Computed values

Within DFT-PBEsol, the (001) Ga₆Ti₅Hf surface (space group Immm, orthorhombic) (11.9 Å film) is found to have a γ_surf of 1.66 J/m².

the (11-20) AlLuMgO₄ surface (space group R3m, rhombohedral) (8.4 Å film) was studied in DFT-r2SCAN, where its γ_surf equals 1.29 J/m².

the (001) Rh₄YGe₂ surface (space group P4₂/mnm, tetragonal) (7.7 Å film) was studied in DFT-PBEsol, where its γ_surf equals 2.14 J/m².

Within DFT-PBEsol, the (100) InZnRbAs₂ surface (space group C2/m, monoclinic) (6.7 Å film) is found to have a γ_surf of 0.36 J/m².

Within r²SCAN+SOC, the (110) surface of Y2SbTe (space group P4/mmm) (18.3 Å film) (remark: doubtful: it includes the strain energy of another functional's geometry) is found to have a γ_surf of 0.50 J/m².

Within DFT-HSE06, the (100) Ru₂YGeSi surface (space group I4mm, tetragonal) (4.2 Å film) (remark: doubtful: it includes the strain energy of another functional's geometry) is found to have a γ_surf of 2.25 J/m².

the (11-20) B₄PAs₂Sb surface (space group R3m, rhombohedral) (8.5 Å film) was studied in HISS+SOC (remark: doubtful: it includes the strain energy of another functional's geometry), where its γ_surf equals 1.51 J/m².

The (0001) surface of BaMo3Te3 (space group P63/m) (11.4 Å film) was studied in DFT-r2SCAN, where its γ_surf equals 0.76 J/m².

Within r²SCAN+rVV10, the (111) L12 Mn₃Sb surface (8.7 Å film) is found to have a γ_surf of 1.12 J/m².

the (110) GaPtV surface (space group I4mm, tetragonal) (3.9 Å film) was studied in DFT-HSE06 (remark: doubtful: it includes the strain energy of another functional's geometry), where its γ_surf equals 1.81 J/m².

the (100) Ag₂MgGeSe₄ surface (space group I-4, tetragonal) (8.9 Å film) was studied in DFT (LDA) (remark: doubtful: it includes the strain energy of another functional's geometry), where its γ_surf equals 0.67 J/m².

the (10-10) Sn₃Ni₂IrLa₃ surface (space group P-62m, hexagonal) (12.8 Å film) was studied in BEEF-vdW (remark: doubtful: it includes the strain energy of another functional's geometry), where its γ_surf equals 1.09 J/m².

Within r²SCAN+D3(BJ)+SOC, the (110) RhTa₂Zr₂ surface (space group I4/mmm, tetragonal) (9.4 Å film) is found to have a γ_surf of 2.46 J/m².

the (100) Ga₂MgSiN₄ surface (space group I-42m, tetragonal) (11.4 Å film) was studied in PBEsol+D3(BJ) (remark: doubtful: it includes the strain energy of another functional's geometry), where its γ_surf equals 3.83 J/m².

Within DFT-r2SCAN, the (11-20) AgCsTeCl₆ surface (space group P312, trigonal) (6.9 Å film) (remark: doubtful: it includes the strain energy of another functional's geometry) is found to have a γ_surf of 0.13 J/m².

Within DFT-HSE06, the (100) TlSbF₆ surface (space group C2/m, monoclinic) (15.3 Å film) (remark: doubtful: it includes the strain energy of another functional's geometry) is found to have a γ_surf of 0.05 J/m².